{"compound": "bare Mo(110) slab", "system": "surface Mo atom (bonded to 10 Mo, and to 2 O of the adsorbate; 0.1 Å above the adsorbate-free surface's top heavy atom) beside intact adsorbed hexafluoroacetylacetone (enol), adsorbate coverage of 0.89 per nm²", "method": "r²SCAN on r²SCAN+rVV10 geometries", "ground-state QTAIM charge of Mo [e]": 0.37, "Bader charge of Mo with the core hole (hole charge included) [e]": -0.05}
{"compound": "added Mo atom in a-WSi2", "system": "inserted into the largest voids, then relaxed, average over sites", "method": "DFT (r2SCAN)", "remark": "a learned potential made the glass", "net Bader charge on Mo in the relaxed resting position [e]": 0.21, "atomic volume of Mo at its relaxed site from Bader analysis [Å3]": 14.9, "Mo magnetic moment at the energy minimum [μB]": 0.0, "shortest Mo–X distance (X = any atom), relaxed geometry [angstrom]": 2.43}
{"compound": "bare Al(111)", "system": "Mo atom (in F5Mo; bonded to 5 F, and to Al of the surface) of the adsorbed product of the step MoF6 → MoF5* + F*, coverage 0.91 per nm²", "method": "r²SCAN on r²SCAN+rVV10 geometries", "remark": "the product may have lower forms", "ground-state QTAIM charge of Mo [e]": 1.57, "Bader charge of Mo with the core hole (hole charge included) [e]": 1.21, "m_spin at the Mo site (ground state) [μB]": 2.21, "m_spin at the Mo site (core hole present) [μB]": 1.39, "adsorbate's uptake of Bader electrons in response to core ionisation (overstates the charge transfer)": 1.24}
{"compound": "single Mo adatom on a free-standing pristine 1H-WS2 monolayer", "system": "at the relaxed adatom position", "method": "r²SCAN+rVV10", "electrons lost by Mo according to Bader charge analysis [e]": 0.48, "site-projected moment of Mo (Hirshfeld scheme) [μB]": 4.81, "spin moment of the whole cell (N↑ − N↓) [μB]": 6, "shortest Mo-S distance [angstrom]": 2.65}
{"compound": "bare Pt(111) slab", "system": "Mo atom (in ClMoO2; bonded to 2 O and Cl, and to 2 Pt of the surface) of the adsorbed product of the step MoO2Cl2 → MoO2Cl* + Cl*, adsorbate coverage of 0.94 per nm²", "method": "r²SCAN on r²SCAN+rVV10 geometries", "remark": "the program warned about the relaxation's electronic state; the product may have lower forms", "ground-state QTAIM charge of Mo [e]": 2.18, "Bader charge of Mo with the core hole (hole charge included) [e]": 1.74, "adsorbate's uptake of Bader electrons in response to core ionisation (overstates the charge transfer)": 1.10}
{"compound": "2H-MoS2", "system": "O atom occupying a S lattice site, polytype 2H, measured unit-cell dimensions, charge q = 0", "method": "DFT (r2SCAN)", "Mo Bader charge averaged over 3 atoms located 2.1 Å from the center of the defect [e]": 1.39, "atoms-in-molecules (AIM) charge of one sulfur atom 2.7 Å from the defect's center [e]": -0.61, "S Bader charge averaged over 5 atoms located 3.1 Å from the center of the defect [e]": -0.63, "atoms-in-molecules (AIM) charge of one sulfur atom 3.2 Å from the defect's center [e]": -0.63, "Mo Bader charge averaged over 3 atoms located 3.8 Å from the center of the defect [e]": 1.26, "S Bader charge averaged over 2 atoms located 4.0 Å from the center of the defect [e]": -0.62}
{"compound": "added molybdenum atom in amorphous silicon oxycarbide with 9% C and no H", "system": "0 charge state, average over supercells", "method": "DFT (r2SCAN)", "remark": "the glass is a bond-switching model", "Bader charge on the molybdenum (Mo) atom at the migration transition state [e]": 0.69, "M_tot (migration transition state) [μB]": 4, "d_min(Mo–X), X = any atom, migration saddle point [angstrom]": 2.17, "deformation energy of the glass at the diffusion transition state [eV]": 3.45}
{"compound": "single Mo atom on freestanding h-BN monolayer with a 21.8° tilt grain boundary of pentagon-heptagon (5-7) pairs containing N-N bonds", "system": "at its adsorption site for approach from above", "method": "r²SCAN+rVV10", "electrons lost by Mo according to Bader charge analysis [e]": 0.07, "site-projected moment of Mo (Hirshfeld scheme) [μB]": 5.70, "spin moment of the whole cell (N↑ − N↓) [μB]": 6, "shortest Mo-N distance [angstrom]": 3.17, "shortest Mo-B distance [angstrom]": 3.28}
{"compound": "clean p(2×2)-reconstructed Si0.5Ge0.5(100) surface with asymmetric dimers", "system": "Mo atom (in ClMoO2; bonded to 2 O and Cl, and to Ge of the surface) of reacted MoO2Cl2 (split into ClMoO2 (on Ge and Si) and Cl (on Si)), adsorbate coverage of 0.82 per nm²", "method": "r²SCAN on r²SCAN+rVV10 geometries", "remark": "one random arrangement of the alloy; other products may be lower; less sure, as electrons probably drifted into a level that the hole pulls down", "Bader charge of Mo with the core hole (hole charge included) [e]": 1.42, "adsorbate's uptake of Bader electrons in response to core ionisation (overstates the charge transfer)": 0.94}
{"compound": "OH-terminated m-HfO2(-111) (terminal OH: 2.3 nm⁻², bridging OH: 2.3 nm⁻²)", "system": "Mo atom (bonded to 6 C) of intact adsorbed Mo(CO)6, adsorbate coverage of 0.76 per nm²", "method": "r²SCAN on r²SCAN+rVV10 geometries", "remark": "a bond of the surface opens", "ground-state QTAIM charge of Mo [e]": 1.42, "Bader charge of Mo with the core hole (hole charge included) [e]": 1.11, "adsorbate's uptake of Bader electrons in response to core ionisation (overstates the charge transfer)": 0.16}
{"compound": "added Mo atom in a-Ni60Nb40", "system": "inserted into the largest voids, then relaxed, average over sites", "method": "DFT (r2SCAN)", "remark": "a learned potential made the glass", "net Bader charge on Mo in the relaxed resting position [e]": 0.03, "atomic volume of Mo at its relaxed site from Bader analysis [Å3]": 15.7, "Mo magnetic moment at the energy minimum [μB]": 0.0, "shortest Mo–X distance (X = any atom), relaxed geometry [angstrom]": 2.44}
{"compound": "isolated Mo atom on defective free-standing ML GaS (one V_S, upper face)", "system": "adatom binding site reached from the lower side", "method": "r²SCAN+rVV10", "electrons lost by Mo according to Bader charge analysis [e]": 0.79, "site-projected moment of Mo (Hirshfeld scheme) [μB]": 4.33, "spin moment of the whole cell (N↑ − N↓) [μB]": 4, "shortest Mo-S distance [angstrom]": 2.57}